Computed values

Task: estimate the r2SCAN result for V7Al (space group R-3m).
Answer: average volume per atom 13.6 Å³ per atom

Task: estimate the r2SCAN result for CsFeScS₃ (space group Cmcm).
Answer: average volume per atom 25.0 Å³ per atom